PBEsol predicts that a neutral vacancy on the nitrogen sublattice (VN) in rhombohedral MgNZr2 [R3m, No. 160] (28 atoms per supercell, pure elements as reference) has an E_form of 4.37 eV. HISS gives tetragonal As2Pd7Sc [I4/mmm, No. 139] a near-Fermi-level density of states (DOS, window half-width ≈ 0.2 eV) of 0.319 states/eV per atom.